Relaxed structures from a DFT study of Zr at the coincidence interface of Rh(111) with β-Si3N4(0001)

They can include metastable forms and reference structures, such as a clean host or a free molecule. Learned potentials proposed many of the starting structures, and made any amorphous part.

A periodic cell (N96Rh124Si72Zr), relaxed in r2SCAN with the first 67 atoms held:
293
Lattice="13.4368 0 0 -6.7184 11.6366 0 0 0 22.7301" pbc="T T T"
Rh 10.272 2.327 1.402
Rh 6.217 4.758 1.366
Rh -0.51 6.887 1.366
Rh 3.595 9.337 1.402
Rh -5.709 11.634 1.366
Rh -0.433 11.614 1.402
Rh -0.466 2.345 1.535
Rh 4.921 2.306 1.535
Rh 8.904 4.659 1.485
Rh 2.261 6.991 1.535
Rh -1.768 9.264 1.485
Rh 6.298 9.356 1.485
Rh 11.728 0.051 1.618
Rh 7.529 2.377 1.618
Rh 0.896 9.215 1.618
Rh 3.647 0.031 1.661
Rh 8.957 0.002 1.681
Rh 2.267 2.318 1.717
Rh -1.8 4.586 1.661
Rh 0.871 4.637 1.717
Rh 3.578 4.687 1.717
Rh -3.114 6.835 1.651
Rh 4.869 7.025 1.661
Rh 7.474 7.039 1.651
Rh -4.362 9.404 1.651
N 11.208 1.064 20.898
N 2.041 1.397 20.892
N 6.912 1.42 20.898
N 4.489 4.951 20.892
N 0.186 5.294 20.892
N 8.804 5.269 20.897
N -2.246 8.872 20.897
N 6.876 9.138 20.897
N 2.033 9.158 20.898
Si 5.164 1.6 20.961
Si -1.199 2.488 20.961
Si 9.484 3.67 20.998
Si -1.53 5.523 21.014
Si 5.545 6.323 21.014
Si 2.751 7.554 20.961
Si 5.152 9.348 20.998
Si -1.201 10.26 20.998
Si -4.018 11.432 21.014
N -2.229 3.908 21.07
N 4.496 7.736 21.07
N -2.269 11.634 21.07
N 2.239 3.881 22.198
N 8.957 0.002 22.286
Si 10.708 0.246 22.33
Si 7.87 1.396 22.33
Si 1.521 2.25 22.301
N -0.155 2.424 22.279
N 4.697 2.535 22.279
Si 4.01 4.075 22.301
Si 1.185 5.318 22.301
N 2.175 6.682 22.279
N -4.48 7.76 22.282
Si 1.574 10 22.33
N 9.006 2.753 22.417
Si 8.342 6.039 22.371
N 6.59 6.101 22.415
N -1.86 6.539 22.415
Si -2.683 8.087 22.371
Si 7.775 9.152 22.371
N 4.597 10.22 22.417
N -0.169 10.305 22.417
N -4.733 10.638 22.415
Rh 6.294 1.538 3.69
Rh 11.625 1.555 3.689
Rh -3.094 8.526 3.749
Rh 2.262 8.565 3.685
Rh 0.891 1.54 3.767
Rh 3.645 1.555 3.826
Rh 8.963 1.569 3.794
Rh -0.463 3.845 3.823
Rh 4.961 3.886 3.758
Rh 7.614 3.895 3.805
Rh 10.304 3.866 3.797
Rh -1.775 6.2 3.791
Rh 0.891 6.238 3.764
Rh 6.263 6.209 3.795
Rh 8.934 6.193 3.753
Rh 3.569 6.251 3.821
Rh -0.446 8.532 3.801
Rh 4.921 8.557 3.791
Rh 7.62 8.576 3.751
Rh -4.462 10.883 3.791
Rh -1.76 10.871 3.796
Rh 0.896 10.863 3.805
Rh 3.602 10.864 3.796
Rh 6.299 10.871 3.796
Rh 2.248 3.879 3.866
Rh 10.33 0.781 5.942
Rh 4.935 5.419 5.949
Rh -0.415 5.45 5.945
Rh -4.463 7.77 5.885
Rh -0.44 0.792 5.966
Rh 2.244 0.797 5.952
Rh 4.965 0.8 5.977
Rh 7.636 0.8 5.964
Rh -1.773 3.096 5.979
Rh 0.893 3.116 6.008
Rh 3.605 3.095 6.009
Rh 6.288 3.099 5.983
Rh 8.98 3.125 5.987
Rh -3.127 5.443 5.963
Rh 7.618 5.437 5.965
Rh 2.265 5.455 5.998
Rh -1.768 7.767 5.966
Rh 0.919 7.777 5.956
Rh 3.579 7.783 5.977
Rh 6.291 7.775 5.959
Rh -5.801 10.106 5.967
Rh -3.111 10.094 5.966
Rh -0.44 10.106 5.991
Rh 2.236 10.101 5.961
Rh 4.948 10.086 5.976
Rh 0.897 0.023 8.13
Rh 3.596 0.038 8.113
Rh 10.372 2.327 8.131
Rh 6.295 4.643 8.141
Rh -1.729 4.69 8.095
Rh 3.605 4.658 8.148
Rh -3.147 7.021 8.137
Rh -0.402 7.027 8.134
Rh 4.939 6.957 8.089
Rh 7.673 7.019 8.132
Rh -4.45 9.275 8.132
Rh 3.571 9.319 8.123
Rh 4.975 11.626 8.145
Rh 6.32 0.047 8.179
Rh 8.972 0.015 8.193
Rh 2.25 2.334 8.159
Rh 7.668 2.379 8.179
Rh 0.915 4.687 8.156
Rh 9.011 4.687 8.174
Rh 2.245 6.983 8.241
Rh 6.288 9.29 8.171
Rh -1.78 9.359 8.182
Rh 0.879 9.366 8.162
Rh -0.404 2.341 8.27
Rh 4.944 2.353 8.265
Rh 6.341 6.226 10.186
Rh -1.788 6.303 10.196
Rh -4.495 10.815 10.178
Rh 6.392 1.681 10.338
Rh 9.037 1.667 10.296
Rh 2.257 3.887 10.288
Rh 10.514 3.895 10.291
Rh 4.836 8.416 10.278
Rh 2.164 8.591 10.283
Rh 3.667 10.796 10.284
Rh -1.784 11.005 10.321
Rh 11.678 1.425 10.352
Rh -0.452 8.647 10.367
Rh 0.964 1.486 10.501
Rh 3.579 1.704 10.492
Rh -0.274 3.838 10.524
Rh 4.968 3.976 10.505
Rh 7.69 3.966 10.496
Rh 3.49 6.107 10.48
Rh 0.831 6.238 10.532
Rh 9.012 6.23 10.452
Rh 7.609 8.511 10.467
Rh -3.119 8.564 10.457
Rh 6.332 10.802 10.459
Zr 1.217 11.115 11.199
N 2.071 1.362 12.29
Si 5.095 1.485 12.335
Si 9.302 3.66 12.311
N 4.469 4.994 12.27
N 8.592 5.243 12.263
N 0.127 5.269 12.282
Si -1.599 5.563 12.323
Si 5.538 6.37 12.3
Si 2.734 7.541 12.32
N 6.936 9.266 12.29
Si 5.227 9.495 12.311
Si -4.055 11.361 12.321
N 6.812 1.139 12.37
N 11.214 1.214 12.39
Si -1.206 2.583 12.362
N 11.062 3.95 12.388
N 4.517 7.849 12.371
N -2.346 8.699 12.356
N 2.024 9.145 12.351
Si -1.261 9.984 12.363
N -2.272 11.459 12.402
N 2.184 11.588 13.527
N 2.234 3.872 13.593
Si 10.694 0.228 13.656
Si 7.854 1.387 13.709
Si 1.539 2.273 13.675
N 4.69 2.456 13.729
Si 3.967 4.065 13.656
Si 1.179 5.264 13.673
Si 8.173 6.132 13.695
N 2.208 6.69 13.746
N 8.884 7.718 13.698
Si 7.902 9.163 13.717
N -0.193 2.502 13.771
N 8.846 2.814 13.754
N -2.069 6.335 13.802
N 6.462 6.336 13.765
Si -2.826 7.89 13.76
Si 1.517 9.931 13.77
N -0.227 10.086 13.773
N 4.7 10.278 13.757
N -4.522 10.565 13.789
N 1.996 1.413 15.148
N 4.464 4.89 15.14
N 11.157 1.029 15.157
N 6.918 1.394 15.179
Si 5.171 1.596 15.178
Si -1.225 2.441 15.179
Si 9.41 3.676 15.178
N 11.165 3.855 15.159
N 0.207 5.299 15.152
N 8.681 5.273 15.152
Si -1.548 5.463 15.201
Si 5.482 6.326 15.187
Si 2.717 7.537 15.188
N 4.452 7.754 15.155
N -2.282 8.77 15.19
N 2.006 9.144 15.213
N 6.913 9.182 15.172
Si 5.17 9.368 15.179
Si -1.243 10.184 15.201
Si -4.012 11.441 15.194
N -2.257 11.623 15.161
Si 10.687 0.179 16.597
Si 7.903 1.407 16.61
Si 1.512 2.257 16.593
N -0.242 2.424 16.614
N 4.7 2.456 16.612
N 8.923 2.838 16.627
N 2.221 3.866 16.581
Si 3.969 4.059 16.591
Si 1.181 5.282 16.598
Si 8.223 6.135 16.601
N -2.024 6.327 16.643
N 6.472 6.311 16.624
N 2.215 6.707 16.624
N 8.933 7.743 16.616
Si -2.757 7.93 16.632
Si 7.897 9.166 16.611
Si 1.507 10.017 16.629
N -0.245 10.182 16.632
N 4.694 10.214 16.627
N -4.513 10.6 16.637
N 2.218 11.622 16.57
N 11.195 1.018 18.04
N 1.989 1.403 18.038
N 6.929 1.43 18.05
N 4.485 4.9 18.035
N 0.207 5.312 18.044
N 8.707 5.28 18.044
Si 5.174 1.602 18.061
Si -1.214 2.451 18.061
Si 9.438 3.681 18.074
N 11.185 3.872 18.087
Si -1.545 5.483 18.093
Si 5.511 6.331 18.083
Si 2.723 7.556 18.064
N 4.469 7.751 18.084
N -2.239 8.781 18.061
N 1.988 9.161 18.057
N 6.923 9.19 18.055
Si 5.174 9.36 18.078
Si -1.219 10.212 18.085
Si -4.006 11.436 18.086
N -2.256 11.629 18.086
Si 10.701 0.181 19.484
Si 7.919 1.422 19.484
Si 1.518 2.265 19.476
N -0.232 2.446 19.489
N 4.703 2.457 19.491
N 8.955 2.841 19.525
N 2.234 3.876 19.487
Si 3.986 4.064 19.478
Si 1.196 5.299 19.478
Si 8.251 6.14 19.491
N 6.501 6.314 19.527
N -2.015 6.353 19.535
N 2.23 6.723 19.496
N 8.95 7.753 19.515
Si -2.741 7.954 19.504
Si 7.904 9.167 19.495
Si 1.516 10.029 19.489
N -0.231 10.218 19.524
N 4.691 10.21 19.524
N -4.509 10.596 19.534
N 2.232 11.635 19.501

A periodic cell (N96Rh124Si72Zr), relaxed in r2SCAN with the first 67 atoms held:
293
Lattice="13.4368 0 0 -6.7184 11.6366 0 0 0 22.7301" pbc="T T T"
Rh 10.272 2.327 1.402
Rh 6.217 4.758 1.366
Rh -0.51 6.887 1.366
Rh 3.595 9.337 1.402
Rh -5.709 11.634 1.366
Rh -0.433 11.614 1.402
Rh -0.466 2.345 1.535
Rh 4.921 2.306 1.535
Rh 8.904 4.659 1.485
Rh 2.261 6.991 1.535
Rh -1.768 9.264 1.485
Rh 6.298 9.356 1.485
Rh 11.728 0.051 1.618
Rh 7.529 2.377 1.618
Rh 0.896 9.215 1.618
Rh 3.647 0.031 1.661
Rh 8.957 0.002 1.681
Rh 2.267 2.318 1.717
Rh -1.8 4.586 1.661
Rh 0.871 4.637 1.717
Rh 3.578 4.687 1.717
Rh -3.114 6.835 1.651
Rh 4.869 7.025 1.661
Rh 7.474 7.039 1.651
Rh -4.362 9.404 1.651
N 11.208 1.064 20.898
N 2.041 1.397 20.892
N 6.912 1.42 20.898
N 4.489 4.951 20.892
N 0.186 5.294 20.892
N 8.804 5.269 20.897
N -2.246 8.872 20.897
N 6.876 9.138 20.897
N 2.033 9.158 20.898
Si 5.164 1.6 20.961
Si -1.199 2.488 20.961
Si 9.484 3.67 20.998
Si -1.53 5.523 21.014
Si 5.545 6.323 21.014
Si 2.751 7.554 20.961
Si 5.152 9.348 20.998
Si -1.201 10.26 20.998
Si -4.018 11.432 21.014
N -2.229 3.908 21.07
N 4.496 7.736 21.07
N -2.269 11.634 21.07
N 2.239 3.881 22.198
N 8.957 0.002 22.286
Si 10.708 0.246 22.33
Si 7.87 1.396 22.33
Si 1.521 2.25 22.301
N -0.155 2.424 22.279
N 4.697 2.535 22.279
Si 4.01 4.075 22.301
Si 1.185 5.318 22.301
N 2.175 6.682 22.279
N -4.48 7.76 22.282
Si 1.574 10 22.33
N 9.006 2.753 22.417
Si 8.342 6.039 22.371
N 6.59 6.101 22.415
N -1.86 6.539 22.415
Si -2.683 8.087 22.371
Si 7.775 9.152 22.371
N 4.597 10.22 22.417
N -0.169 10.305 22.417
N -4.733 10.638 22.415
Rh 6.29 1.535 3.689
Rh 11.622 1.555 3.686
Rh 8.931 6.187 3.744
Rh -3.097 8.517 3.742
Rh 2.253 8.558 3.689
Rh 0.886 1.535 3.76
Rh 3.634 1.558 3.817
Rh 8.958 1.568 3.788
Rh -0.466 3.84 3.827
Rh 4.951 3.881 3.761
Rh 7.607 3.891 3.804
Rh 10.302 3.86 3.8
Rh -1.779 6.192 3.79
Rh 0.886 6.225 3.76
Rh 3.564 6.247 3.824
Rh 6.255 6.202 3.786
Rh -0.445 8.518 3.801
Rh 4.915 8.55 3.791
Rh 7.613 8.572 3.752
Rh -4.471 10.881 3.785
Rh -1.766 10.87 3.794
Rh 0.889 10.857 3.79
Rh 3.597 10.861 3.793
Rh 6.292 10.869 3.798
Rh 2.243 3.879 3.876
Rh 2.23 0.791 5.946
Rh 7.631 0.792 5.947
Rh 7.611 5.421 5.946
Rh -4.473 7.76 5.88
Rh -3.111 10.088 5.929
Rh 4.967 0.793 5.969
Rh 10.315 0.767 5.952
Rh 12.981 0.782 5.964
Rh 0.881 3.108 6.011
Rh 3.6 3.084 6.013
Rh 6.281 3.085 5.974
Rh 8.97 3.112 5.984
Rh 11.647 3.079 5.988
Rh -3.136 5.435 5.964
Rh -0.422 5.441 5.951
Rh 4.93 5.415 5.952
Rh 2.259 5.45 6.01
Rh -1.779 7.754 5.965
Rh 0.913 7.771 5.972
Rh 3.575 7.78 5.983
Rh 6.28 7.77 5.958
Rh -5.813 10.091 5.971
Rh -0.445 10.091 5.975
Rh 2.23 10.085 5.951
Rh 4.926 10.086 5.955
Rh 0.882 0.008 8.121
Rh 3.582 0.027 8.066
Rh 6.283 0.048 8.15
Rh 8.971 0.007 8.129
Rh 10.339 2.314 8.146
Rh 6.288 4.627 8.123
Rh -1.747 4.671 8.095
Rh -3.174 7.012 8.142
Rh -0.417 7 8.126
Rh 4.934 6.954 8.096
Rh 7.649 6.988 8.093
Rh -4.458 9.283 8.11
Rh 2.236 2.322 8.165
Rh 7.656 2.375 8.195
Rh 3.6 4.647 8.159
Rh 0.91 4.668 8.163
Rh 8.998 4.668 8.172
Rh -1.802 9.339 8.161
Rh 0.861 9.326 8.165
Rh 3.569 9.3 8.151
Rh 6.29 9.265 8.196
Rh 4.95 11.596 8.161
Rh -0.419 2.329 8.271
Rh 4.931 2.344 8.273
Rh 2.241 6.972 8.264
Rh 6.308 6.199 10.177
Rh -1.797 6.268 10.182
Rh -4.488 10.852 10.155
Rh 9.011 1.568 10.327
Rh 10.5 3.826 10.297
Rh 2.252 3.878 10.292
Rh 4.802 8.413 10.296
Rh 3.589 10.829 10.325
Rh 6.251 10.825 10.342
Rh 0.889 10.914 10.305
Rh -1.83 11.018 10.293
Rh 11.636 1.44 10.361
Rh 6.407 1.621 10.368
Rh -3.08 8.558 10.444
Rh -0.431 8.589 10.399
Rh 2.121 8.631 10.359
Rh 0.941 1.47 10.517
Rh 3.569 1.707 10.517
Rh -0.277 3.839 10.527
Rh 4.979 3.926 10.526
Rh 7.689 3.924 10.469
Rh 3.494 6.094 10.506
Rh 0.832 6.221 10.523
Rh 9.031 6.173 10.452
Zr 7.684 8.494 10.63
N 2.069 1.341 12.292
Si 9.313 3.67 12.328
N 4.485 4.987 12.279
N 0.136 5.263 12.279
N 8.629 5.255 12.282
Si -1.589 5.553 12.317
Si 5.58 6.352 12.318
N -2.229 8.721 12.318
Si 5.235 9.483 12.348
Si -1.165 10.061 12.328
Si -4.043 11.336 12.329
N 11.228 1.203 12.396
N 6.754 1.365 12.393
Si 5.064 1.54 12.377
Si -1.192 2.568 12.375
N 11.079 3.939 12.385
Si 2.796 7.486 12.362
N 4.56 7.82 12.394
N 2.116 9.044 12.389
N 6.919 9.223 12.443
N -2.257 11.481 12.383
N 2.229 3.865 13.588
N 2.219 11.631 13.614
Si 10.678 0.24 13.684
Si 7.861 1.38 13.678
Si 1.552 2.263 13.684
Si 3.954 4.081 13.679
Si 1.182 5.254 13.681
Si 8.211 6.139 13.714
N 8.925 7.739 13.666
Si -2.768 7.916 13.727
Si 1.561 10.001 13.674
N -0.19 10.139 13.749
N -0.179 2.498 13.778
N 4.619 2.465 13.776
N 8.87 2.819 13.757
N -2.051 6.341 13.787
N 6.496 6.324 13.787
N 2.244 6.641 13.771
Si 7.912 9.168 13.809
N 4.693 10.287 13.775
N -4.499 10.562 13.814
N 11.184 1.04 15.175
N 2.001 1.41 15.161
N 6.922 1.416 15.172
Si 5.181 1.607 15.191
Si -1.209 2.447 15.191
Si 9.426 3.676 15.179
N 11.182 3.862 15.158
N 4.472 4.902 15.153
N 0.212 5.301 15.153
N 8.712 5.285 15.166
Si -1.54 5.47 15.197
Si 5.492 6.335 15.199
Si 2.711 7.563 15.183
N 4.46 7.761 15.161
N -2.25 8.779 15.171
N 2.007 9.168 15.166
N 6.918 9.185 15.234
Si 5.168 9.378 15.196
Si -1.204 10.197 15.176
Si -3.987 11.447 15.211
N -2.238 11.629 15.162
Si 10.691 0.191 16.605
Si 7.908 1.412 16.6
Si 1.522 2.264 16.6
N -0.228 2.437 16.625
N 4.704 2.463 16.626
N 8.933 2.845 16.629
N 2.229 3.875 16.583
Si 3.978 4.066 16.598
Si 1.19 5.294 16.596
Si 8.237 6.142 16.609
N -2.014 6.336 16.637
N 6.484 6.316 16.635
N 2.215 6.723 16.622
N 8.948 7.753 16.613
Si -2.739 7.942 16.616
Si 7.911 9.175 16.649
Si 1.523 10.023 16.597
N -0.231 10.191 16.623
N 4.696 10.224 16.642
N 2.227 11.633 16.592
N -4.494 10.604 16.653
N 11.203 1.026 18.049
N 1.997 1.408 18.046
N 6.936 1.438 18.049
N 4.491 4.906 18.041
N 0.213 5.318 18.043
N 1.994 9.169 18.045
Si 5.184 1.607 18.066
Si -1.208 2.458 18.065
Si 9.445 3.684 18.075
N 11.191 3.879 18.089
N 8.716 5.286 18.051
Si -1.539 5.489 18.089
Si 5.517 6.336 18.088
Si 2.725 7.566 18.061
N 4.475 7.755 18.09
N -2.228 8.786 18.054
N 6.928 9.195 18.078
Si 5.176 9.365 18.085
Si -1.205 10.218 18.074
Si -3.992 11.443 18.096
N -2.244 11.634 18.092
N 8.954 0 19.509
Si 10.701 0.184 19.484
Si 7.922 1.423 19.481
Si 1.521 2.269 19.478
N -0.228 2.452 19.495
N 4.705 2.459 19.496
N 8.959 2.843 19.526
N 2.236 3.88 19.492
Si 3.989 4.066 19.478
Si 1.198 5.305 19.477
Si 8.255 6.144 19.493
N 6.506 6.316 19.533
N -2.01 6.356 19.534
N 2.232 6.728 19.495
N 8.956 7.757 19.518
Si -2.734 7.958 19.496
Si 7.911 9.17 19.505
Si 1.52 10.03 19.48
N -0.227 10.218 19.523
N 4.691 10.212 19.531
N -4.502 10.598 19.54

A periodic cell (N96Rh125Si72Zr), relaxed in r2SCAN with the first 67 atoms held:
294
Lattice="13.4368 0 0 -6.7184 11.6366 0 0 0 22.7301" pbc="T T T"
Rh 10.272 2.327 1.402
Rh 6.217 4.758 1.366
Rh -0.51 6.887 1.366
Rh 3.595 9.337 1.402
Rh -5.709 11.634 1.366
Rh -0.433 11.614 1.402
Rh -0.466 2.345 1.535
Rh 4.921 2.306 1.535
Rh 8.904 4.659 1.485
Rh 2.261 6.991 1.535
Rh -1.768 9.264 1.485
Rh 6.298 9.356 1.485
Rh 11.728 0.051 1.618
Rh 7.529 2.377 1.618
Rh 0.896 9.215 1.618
Rh 3.647 0.031 1.661
Rh 8.957 0.002 1.681
Rh 2.267 2.318 1.717
Rh -1.8 4.586 1.661
Rh 0.871 4.637 1.717
Rh 3.578 4.687 1.717
Rh -3.114 6.835 1.651
Rh 4.869 7.025 1.661
Rh 7.474 7.039 1.651
Rh -4.362 9.404 1.651
N 11.208 1.064 20.898
N 2.041 1.397 20.892
N 6.912 1.42 20.898
N 4.489 4.951 20.892
N 0.186 5.294 20.892
N 8.804 5.269 20.897
N -2.246 8.872 20.897
N 6.876 9.138 20.897
N 2.033 9.158 20.898
Si 5.164 1.6 20.961
Si -1.199 2.488 20.961
Si 9.484 3.67 20.998
Si -1.53 5.523 21.014
Si 5.545 6.323 21.014
Si 2.751 7.554 20.961
Si 5.152 9.348 20.998
Si -1.201 10.26 20.998
Si -4.018 11.432 21.014
N -2.229 3.908 21.07
N 4.496 7.736 21.07
N -2.269 11.634 21.07
N 2.239 3.881 22.198
N 8.957 0.002 22.286
Si 10.708 0.246 22.33
Si 7.87 1.396 22.33
Si 1.521 2.25 22.301
N -0.155 2.424 22.279
N 4.697 2.535 22.279
Si 4.01 4.075 22.301
Si 1.185 5.318 22.301
N 2.175 6.682 22.279
N -4.48 7.76 22.282
Si 1.574 10 22.33
N 9.006 2.753 22.417
Si 8.342 6.039 22.371
N 6.59 6.101 22.415
N -1.86 6.539 22.415
Si -2.683 8.087 22.371
Si 7.775 9.152 22.371
N 4.597 10.22 22.417
N -0.169 10.305 22.417
N -4.733 10.638 22.415
Rh 6.285 1.538 3.687
Rh 11.617 1.559 3.683
Rh -3.103 8.521 3.746
Rh 2.249 8.561 3.689
Rh 7.611 8.576 3.749
Rh 0.881 1.538 3.76
Rh 3.631 1.554 3.81
Rh 8.955 1.571 3.788
Rh -0.471 3.844 3.822
Rh 4.95 3.884 3.758
Rh 7.604 3.898 3.798
Rh 10.298 3.866 3.8
Rh -1.781 6.196 3.789
Rh 0.882 6.23 3.757
Rh 6.256 6.207 3.787
Rh 8.928 6.193 3.752
Rh 3.559 6.252 3.818
Rh -0.453 8.523 3.801
Rh 4.908 8.556 3.784
Rh -4.475 10.882 3.789
Rh -1.775 10.869 3.796
Rh 0.882 10.859 3.79
Rh 3.591 10.864 3.79
Rh 6.286 10.869 3.799
Rh 2.236 3.882 3.865
Rh 2.227 0.794 5.944
Rh 7.62 0.799 5.941
Rh 10.3 0.784 5.934
Rh -0.428 5.446 5.949
Rh 4.925 5.418 5.94
Rh -4.48 7.77 5.887
Rh 6.275 7.762 5.936
Rh 2.219 10.09 5.946
Rh 4.951 0.791 5.965
Rh 12.975 0.794 5.957
Rh 0.873 3.113 6.007
Rh 3.599 3.095 5.974
Rh 6.277 3.098 5.979
Rh 8.962 3.133 5.974
Rh 11.645 3.091 5.992
Rh -3.139 5.444 5.964
Rh 7.609 5.442 5.967
Rh 2.253 5.454 5.995
Rh -1.787 7.76 5.966
Rh 0.904 7.772 5.972
Rh 3.565 7.779 5.974
Rh -5.821 10.101 5.969
Rh -3.137 10.086 5.962
Rh -0.463 10.091 5.974
Rh 4.926 10.084 5.961
Rh 0.863 0.021 8.127
Rh 3.546 0.031 8.097
Rh 6.273 0.046 8.133
Rh 8.953 0.019 8.115
Rh 2.239 2.331 8.131
Rh 10.328 2.336 8.142
Rh 3.596 4.648 8.138
Rh 6.278 4.645 8.128
Rh -1.749 4.685 8.1
Rh 4.923 6.948 8.082
Rh -3.179 7.023 8.141
Rh -0.427 7.003 8.128
Rh 7.65 7.033 8.141
Rh 3.554 9.305 8.127
Rh 6.254 9.267 8.124
Rh 4.906 11.635 8.103
Rh 4.953 2.358 8.201
Rh 7.657 2.392 8.166
Rh 0.911 4.674 8.155
Rh 8.998 4.693 8.177
Rh -4.481 9.294 8.152
Rh -1.824 9.344 8.173
Rh 0.85 9.33 8.16
Rh -0.418 2.339 8.273
Rh 2.23 6.975 8.258
Rh 6.335 6.212 10.18
Rh -1.819 6.292 10.194
Rh -4.552 10.821 10.244
Rh 6.416 1.627 10.333
Rh 9.009 1.577 10.304
Rh 3.634 1.669 10.341
Rh 2.27 3.848 10.273
Rh 10.483 3.857 10.299
Rh 4.815 8.416 10.274
Rh 3.538 10.847 10.286
Rh 6.169 10.806 10.268
Rh 0.871 10.906 10.298
Rh -1.838 11.003 10.284
Rh 11.621 1.437 10.367
Rh 7.686 3.928 10.445
Rh -0.48 8.59 10.378
Rh 2.125 8.622 10.351
Rh -0.278 3.852 10.512
Rh 4.984 3.929 10.514
Rh 3.477 6.091 10.478
Rh 0.823 6.233 10.523
Rh 8.983 6.225 10.459
Rh -3.154 8.565 10.485
Rh 7.566 8.566 10.501
Rh 0.964 1.521 10.553
Si 5.085 1.594 12.318
Si -1.168 2.645 12.336
Si 9.293 3.67 12.307
N 4.5 4.954 12.284
N 0.137 5.251 12.291
N 8.622 5.254 12.285
Si -1.584 5.555 12.309
Si 5.6 6.297 12.306
Si 2.786 7.464 12.336
Si 5.224 9.366 12.296
Si -1.125 10.047 12.304
Si -3.906 11.339 12.326
N 6.775 1.413 12.375
N 11.062 3.939 12.409
N 4.564 7.749 12.388
N -2.274 8.773 12.352
N 2.192 9.059 12.396
N -2.18 11.514 12.392
N 11.498 1.087 12.47
N 1.891 1.208 12.473
N 6.942 9.27 12.456
Zr -6.662 11.608 12.638
N 2.245 3.877 13.607
N 2.231 11.632 13.599
Si 10.656 0.248 13.708
Si 7.86 1.389 13.662
N 8.909 2.795 13.749
Si 3.975 4.078 13.681
Si 1.186 5.266 13.68
Si 8.224 6.113 13.716
N 8.968 7.69 13.716
Si -2.741 7.905 13.736
Si 1.574 9.987 13.663
N -0.17 10.121 13.747
N 4.838 10.336 13.737
Si 1.597 2.3 13.767
N -0.16 2.426 13.788
N 4.603 2.449 13.762
N -2.018 6.34 13.791
N 6.511 6.327 13.784
N 2.242 6.647 13.769
Si 7.957 9.064 13.798
N -4.573 10.583 13.804
N 4.474 7.767 15.147
N 11.196 1.029 15.187
N 2.013 1.405 15.213
N 6.926 1.41 15.16
Si 5.181 1.594 15.173
Si -1.205 2.447 15.21
Si 9.441 3.663 15.176
N 11.198 3.856 15.161
N 4.485 4.901 15.154
N 0.224 5.282 15.157
N 8.717 5.261 15.171
Si -1.524 5.468 15.199
Si 5.507 6.332 15.192
Si 2.722 7.565 15.176
N -2.243 8.776 15.18
N 2.037 9.179 15.163
N 6.95 9.164 15.225
Si 5.208 9.363 15.199
Si -1.191 10.185 15.17
Si -3.983 11.437 15.23
N -2.24 11.611 15.15
Si 10.695 0.182 16.621
Si 7.911 1.409 16.595
Si 1.531 2.267 16.641
N -0.222 2.43 16.637
N 4.71 2.453 16.613
N 8.947 2.832 16.625
N 2.24 3.872 16.591
Si 3.991 4.06 16.598
Si 1.201 5.293 16.601
Si 8.245 6.129 16.61
N -2.002 6.33 16.636
N 6.492 6.316 16.632
N 2.224 6.725 16.615
N 8.96 7.739 16.623
Si -2.728 7.934 16.622
Si 1.53 10.02 16.596
N -0.222 10.187 16.619
N 4.719 10.222 16.629
N 2.235 11.629 16.586
Si 7.927 9.157 16.658
N -4.492 10.594 16.661
N 6.941 1.435 18.043
N 4.5 4.901 18.04
N 0.219 5.316 18.043
N 2.001 9.169 18.043
N 11.209 1.021 18.054
N 2.002 1.401 18.067
Si 5.188 1.604 18.061
Si -1.207 2.457 18.076
Si 9.448 3.678 18.076
N 11.194 3.875 18.088
N 8.718 5.277 18.052
Si -1.532 5.486 18.091
Si 5.523 6.332 18.087
Si 2.729 7.565 18.06
N 4.48 7.752 18.081
N -2.222 8.783 18.055
N 6.934 9.188 18.076
Si 5.184 9.359 18.086
Si -1.199 10.213 18.073
Si -3.986 11.437 18.106
N -2.24 11.63 18.085
Si 10.701 0.181 19.491
Si 7.923 1.421 19.483
Si 1.523 2.272 19.492
N -0.226 2.452 19.497
N 4.708 2.457 19.49
N 8.961 2.839 19.524
N 2.239 3.88 19.49
Si 3.993 4.064 19.48
Si 1.202 5.304 19.481
Si 8.257 6.14 19.495
N 6.508 6.316 19.53
N -2.008 6.354 19.531
N 2.235 6.728 19.491
N -4.478 7.754 19.515
Si -2.731 7.956 19.5
Si 7.913 9.165 19.511
Si 1.522 10.028 19.482
N -0.225 10.217 19.521
N 4.693 10.21 19.525
N -4.499 10.592 19.541
N 2.236 11.634 19.504
